Mg in an interstitial position in zinc blende GaN was studied in a hydrogen-like model (on r²SCAN's band mass) (remark: a hydrogen-like estimate), where its donor energy level below the bottom of the conduction band equals 0.03 eV and its distance of the deepest charge transition level from the closer band edge equals 0.10 eV. Sc4CSb2 in I4/mmm was studied in r²SCAN+rVV10, where its formation energy from the elements equals -1.01 eV atom⁻¹.